Computed values

[DFT (PBEsol)] N₂SiSr in #64: mean electron effective mass = 0.42 electron masses
[DFT (PBEsol)] CHf₂N₃Nb₂ in #6, point defect Pb_Nb (next to 2 C and 4 N), 1 in 8: substitution energy = 6.71 eV
[DFT (PBEsol)] AsIn₂N in #160, (112̄0)-oriented surface, 5.8 Å film: ionization potential = 4.84 eV
[r2SCAN meta-GGA] dyscrasite (Ag₃Sb) in #25: density of states within about 0.4 eV of the Fermi level = 0.287 states/eV per atom